Mg5Re2N8 (Pm), interstitial Cu by r2SCAN (remark: with one Mg atom pushed out of its site, may include the filling of a band) => single-atom copper binding energy in the host -0.81 eV
V2Mo3O14 (P21/m), interstitial Cu by r2SCAN (remark: may include the filling of a band) => single-atom copper binding energy in the host 0.37 eV
Li8PbHg4Sn3Te16 (Pm), Cu_{i} defect by r2SCAN+rVV10 (remark: with one Li atom pushed out of its site, may include the filling of a band) => single-atom copper binding energy in the host -0.12 eV
Mg2Sc7InZrTe14Se2 (R3m), Cu_{i} defect by r2SCAN (remark: in a cell of 27 atoms, may include the filling of a band) => single-atom copper binding energy in the host -0.23 eV
LiVMoO6 (Cm), interstitial Cu by r2SCAN => single-atom copper binding energy in the host -0.42 eV, V(host + one Cu atom) − V(host) -0.8 Å3, Cu-induced change in net cell magnetic moment (one atom added) 1 Bohr magnetons
lithium zinc niobium sulfide Li3Zn4NbS8 (P-4), Cu_{i} defect by r2SCAN (remark: with one Li atom pushed out of its site, may include the filling of a band) => single-atom copper binding energy in the host -0.32 eV
Gd2Cr3O12 (Pba2), interstitial Cu by r2SCAN => single-atom copper binding energy in the host -0.49 eV, V(host + one Cu atom) − V(host) -10.8 Å3, Cu-induced change in net cell magnetic moment (one atom added) 1 Bohr magnetons
Na2TeO4 (Pbcn), Cu_{i} defect by revTPSS (remark: in a cell of 28 atoms) => single-atom copper binding energy in the host -1.37 eV, V(host + one Cu atom) − V(host) 3.8 Å3
aluminum titanium oxide Al4TiO8 (C2/m), Cu_{i} defect by r2SCAN => single-atom copper binding energy in the host -1.78 eV, V(host + one Cu atom) − V(host) 4.0 Å3, Cu-induced change in net cell magnetic moment (one atom added) 1 Bohr magnetons
Gd4Cr4SiO20 (C2/m), Cu_{i} defect by r2SCAN (remark: may include the filling of a band) => single-atom copper binding energy in the host 0.61 eV
magnesium mercury sulfide MgHgS2 (I-42d), Cu_{i} defect by r2SCAN (remark: may include the filling of a band) => single-atom copper binding energy in the host -1.54 eV
lead gadolinium oxide Pb2Gd2O7 (Fd-3m), Cu_{i} defect by r2SCAN (remark: may include the filling of a band) => single-atom copper binding energy in the host -2.38 eV
lithium bismuth niobium oxide Li2BiNbO6 (R3), Cu_{i} defect by r2SCAN (remark: with one Li atom pushed out of its site) => single-atom copper binding energy in the host -0.05 eV, V(host + one Cu atom) − V(host) 16.9 Å3
Na2BiNbO6 (R-3), interstitial Cu by r2SCAN => single-atom copper binding energy in the host -0.72 eV, V(host + one Cu atom) − V(host) 18.6 Å3, Cu-induced change in net cell magnetic moment (one atom added) 1 Bohr magnetons
Hg8GaGe2AsTe16 (P-4), Cu_{i} defect by r2SCAN+rVV10 => single-atom copper binding energy in the host 0.14 eV, V(host + one Cu atom) − V(host) 23.3 Å3, Cu-induced change in net cell magnetic moment (one atom added) 0.00 Bohr magnetons
lithium hafnium telluride Li2HfTe3 (C2/m), Cu_{i} defect by r2SCAN+rVV10 (remark: may include the filling of a band) => single-atom copper binding energy in the host -0.90 eV